{"compound": "hydroxylated (0001) surface of wurtzite ZnO with 5.6 bridging OH groups per nm²", "system": "surface Zn atom (bonded to 3 O, and to O of the adsorbate; 1.2 Å below the adsorbate-free surface's top heavy atom) beside the adsorbed product of the step O-InMe(dmp)* + H2O → O-In(OH)(dmp)* + CH4 (earlier: InMe2(dmp) binds at O-H and loses Me as CH4; dmp = 3-dimethylaminopropyl), surface coverage 0.92 nm⁻²", "method": "r2SCAN ΔSCF on r2SCAN+rVV10 geometries", "remark": "its lab check passed, but had no case like this; the slab has an unscreened polarization field; the slab's own field lowers the top's lines by roughly 0.2 eV against the substrate's; the product may have lower forms", "Zn 2p3/2 binding energy shift relative to the substrate peak [eV]": 0.06, "initial-state contribution to the substrate-referenced zinc 2p3/2 binding-energy shift [eV]": -0.20}